crystal  space group  theory  remark  largest atomic moment [μB]  magnetisation [T]  size of the spin polarisation at Fermi level [%]  lead of parallel spins over the best other order [meV per magnetic atom]
Mn2FeAg2  P4/nmm  r²SCAN  -  3.78  0.00  0.00  -70
LaVN2 (lanthanum vanadium nitride)  I-42d  r²SCAN  the magnetic order is undecided  0.89  0.24  58  3